{"compound": "GaS2SbTe(010) slab", "space_group": "Cc", "system": "9.3-Å-thick slab", "method": "DFT-r2SCAN", "remark": "doubtful: it includes the strain energy of another functional's geometry", "γ_surf [J/m²]": 0.08}
{"compound": "V3Ag2", "space_group": "I4/mmm", "system": "(110) surface, 8.5 Å film", "method": "BEEF-vdW", "remark": "doubtful: it includes the strain energy of another functional's geometry", "γ_surf [J/m²]": 1.66}
{"compound": "CrMgO3(0001) slab", "space_group": "R-3", "system": "9.1-Å-thick slab", "method": "HSEsol", "remark": "doubtful: it includes the strain energy of another functional's geometry", "γ_surf [J/m²]": 0.57}
{"compound": "Ba5Ca(10-10) slab", "space_group": "P-62m", "system": "6.4-Å-thick slab", "method": "DFT-PBEsol", "remark": "doubtful: the cells may differ in a second way, such as a distortion that only some of them made, so their differences needn't come from the stated change", "γ_surf [J/m²]": 0.39}
{"compound": "MgTe3Zn2(110) slab", "space_group": "Cmc2_1", "system": "12.8-Å-thick slab", "method": "DFT-r2SCAN", "γ_surf [J/m²]": 0.29}
{"compound": "Au2InSb(100) slab", "space_group": "Pmmn", "system": "4.3-Å-thick slab", "method": "MACE-MPA-0 (machine-learned potential)", "γ_surf [J/m²]": 0.43}
{"compound": "TiNb2Ru3", "space_group": "P-3m1", "system": "(10-10) surface, 7.6 Å film", "method": "SevenNet-0 (machine-learned potential)", "γ_surf [J/m²]": 1.74}
{"compound": "Mg5O6V(010) slab", "space_group": "C2/m", "system": "13.4-Å-thick slab", "method": "DFT-PBEsol", "γ_surf [J/m²]": 1.94}
{"compound": "D019 trinickel aluminide(0001) slab", "system": "8.1-Å-thick slab", "method": "DFT-PBEsol", "γ_surf [J/m²]": 2.23}
{"compound": "Fe4NbTi(10-10) slab", "space_group": "P-3m1", "system": "4.0-Å-thick slab", "method": "DFT-PBEsol", "remark": "doubtful", "γ_surf [J/m²]": 3.07}
{"compound": "L12 GeNi3(111) slab", "system": "4.1-Å-thick slab", "method": "SevenNet-l3i5 (machine-learned potential)", "γ_surf [J/m²]": 1.49}
{"compound": "Au5GaSr(100) slab", "space_group": "I-4m2", "system": "3.6-Å-thick slab", "method": "DFT-HSE06", "remark": "doubtful: it includes the strain energy of another functional's geometry", "γ_surf [J/m²]": 0.82}
{"compound": "CdHK2Sb(010) slab", "space_group": "P2_1/m", "system": "7.2-Å-thick slab", "method": "DFT-r2SCAN", "γ_surf [J/m²]": 0.35}
{"compound": "PbSn5Te6", "space_group": "C2/m", "system": "(010) surface, 13.4 Å film", "method": "PET-OMat-S (machine-learned potential)", "γ_surf [J/m²]": 0.20}
{"compound": "AuPd6Zn2(010) slab", "space_group": "Fmmm", "system": "10.9-Å-thick slab", "method": "DFT-r2SCAN", "γ_surf [J/m²]": 1.65}
{"compound": "Au2Bi2Sn(010) slab", "space_group": "P2_1/m", "system": "8.6-Å-thick slab", "method": "DFT-PBEsol", "γ_surf [J/m²]": 0.46}
{"compound": "Ag3Te2(001) slab", "space_group": "P-42_1m", "system": "5.1-Å-thick slab", "method": "r2SCAN+SOC", "remark": "doubtful: it includes the strain energy of another functional's geometry", "γ_surf [J/m²]": 0.26}
{"compound": "MgNSc2(11-20) slab", "space_group": "P6_3/mmc", "system": "8.0-Å-thick slab", "method": "DFT-HSE06", "remark": "doubtful: it includes the strain energy of another functional's geometry", "γ_surf [J/m²]": 1.34}
{"compound": "FeIrLaSi2(100) slab", "space_group": "I-4m2", "system": "6.1-Å-thick slab", "method": "DFT-HSE06", "remark": "doubtful: it includes the strain energy of another functional's geometry", "γ_surf [J/m²]": 1.26}
{"compound": "AgScTe2(001) slab", "space_group": "P-42_1m", "system": "9.1-Å-thick slab", "method": "PET-OMat-S+D3(BJ) (machine-learned potential)", "γ_surf [J/m²]": 0.52}
{"compound": "SSeZr(010) slab", "space_group": "Pnma", "system": "3.8-Å-thick slab", "method": "PET-MAD-S 1.6 (machine-learned potential)", "γ_surf [J/m²]": 0.51}
{"compound": "tantalum hemicarbide(10-10) slab", "space_group": "P-31m", "system": "17.1-Å-thick slab", "method": "DFT-HSE06", "remark": "doubtful: it includes the strain energy of another functional's geometry", "γ_surf [J/m²]": 3.61}
{"compound": "Ba5In4Mg4(101) slab", "space_group": "C2/m", "system": "14.1-Å-thick slab", "method": "r2SCAN+SOC", "remark": "doubtful: it includes the strain energy of another functional's geometry", "γ_surf [J/m²]": 0.57}
{"compound": "ytterbium trialuminide(311) slab", "space_group": "Pm-3m", "system": "7.6-Å-thick slab", "method": "r2SCAN+D3(BJ)+SOC", "remark": "doubtful: it includes the strain energy of another functional's geometry", "γ_surf [J/m²]": 1.66}